DFT results

Rh_Si in diamond cubic silicon (total magnetization (μB): 0 for q = +1, 1 for q = 0) was studied in r2SCAN (remark: the carrier changes its orbital on the way; such barriers missed their lab check, and real ones can be far lower), where its Marcus hole-capture barrier, q = 0 equals 0.21 eV. Within r2SCAN, Mg-doped wurtzite ZnO with Mg on 50% of cation sites ((0001) layer biaxially strained by -3%, one Zn24Mg24O48 quasirandom cell, no configurational averaging) (remark: the same calculation in r2SCAN+rVV10 missed its lab check) is found to have a high-frequency dielectric constant perpendicular to the c axis of 3.36 and a high-frequency dielectric constant parallel to the c axis of 3.48. Within r²SCAN+rVV10, a short-circuited TaN(111)/Al0.75Sc0.25N(0001)/TaN(111) capacitor with a wurtzite film and Ta-terminated electrodes (film thickness 8 cation layers, ordered zigzag chains of the minor cation, B1-TaN constrained to the film's in-plane lattice, abrupt junctions, one domain, polarization away from the junction considered) (remark: not checked against measurements; an electrode reconstructed) is found to have a density of atomic contacts across the interface between film-side Sc and electrode-side Ta of 8.4 per nm², a minimum d(Sc–Ta) across the interface (film Sc, electrode Ta) of 3.07 Å and an average Sc(film)–Ta(electrode) bond length of 3.10 Å. Within harmonic transition-state theory on r²SCAN+rVV10//rev-vdW-DF2, dissociation of adsorbed BH2OC(CH3)(CHC(CH3)(O)) into acac* and BH2* on Mo(110) (acac: acetylacetonate) (remark: the same calculation in rev-vdW-DF2 missed its lab check on barriers) is found to have a log10 of the forward rate coefficient in s⁻¹ at 200 °C of 8.8, a log10 of the forward rate coefficient in s⁻¹ at 300 °C of 9.7, a log10 of the forward rate coefficient in s⁻¹ at 400 °C of 10.3, a log10 of the reverse reaction rate per site in s⁻¹ at unit coverages and 300 °C of 4.2 and a log10 of the reactive uptake coefficient per gas-surface collision at T = 300 °C of 0.0. Within PBE0-D3(BJ), the gas-phase reaction IrCp(CO)(PF3) → IrCp(CO) + PF3 is found to have an Ir-P internuclear distance to the outgoing ligand in the undissociated reactant of 2.129 Å, a total Wiberg-Mayer bond order to the leaving ligand of 0.97, a relaxed bond force constant k_relaxed for the bond that dissociates of 360 N/m, a q_Bader(leaving ligand) in the reactant of 0.08 e and a vertical bond dissociation energy, electronic energy only of 315 kJ mol⁻¹. Within r²SCAN + T-matrix and Boltzmann transport, Ni_C in 3C-silicon carbide [F-43m] (neutral, defect concentration 1 × 10²⁰ cm⁻³) (remark: this method missed its lab check) is found to have an average phonon-defect scattering rate at 2 THz due to force-constant changes only of 6.2 ns⁻¹, an average phonon-defect scattering rate at 3 THz due to force-constant changes only of 170 ns⁻¹, an average phonon-defect scattering rate at 4 THz due to force-constant changes only of 230 ns⁻¹, an average phonon-defect scattering rate at 6 THz due to force-constant changes only of 240 ns⁻¹, an average phonon-defect scattering rate at 8 THz due to force-constant changes only of 200 ns⁻¹ and an average phonon-defect scattering rate at 12 THz due to force-constant changes only of 130 ns⁻¹. NH3* on NH-precovered Rh(111), 6.0 NH nm⁻² (1.01 nm² surface supercell) was studied in rev-vdW-DF2, where its net adsorbate charge (Bader partitioning of the electron density) equals 0.14 e, its ΔΦ (after minus before adsorption) equals -0.54 eV and its highest adsorbate normal-mode frequency (harmonic approximation) equals 3443 cm⁻¹. Within PBEsol, Rh on Ti's site in TiSi2 [Fddd] (with a the shortest axis and c the longest) (remark: not checked against measurements) is found to have a formation energy relative to the most stable Rh site in the extreme Ti-rich limit, where a native defect has zero formation energy of 0.50 eV, a formation energy relative to the most stable Rh site in the extreme Si-rich limit, where a native defect has zero formation energy of 0.00 eV and a relative formation energy of Rh (most stable site = 0) at chemical potentials midway between the two limits of 0.00 eV.